DFT results

At the SevenNet-0 (machine-learned potential) level, InCuO in #67 shows a formation enthalpy of -0.53 eV/atom.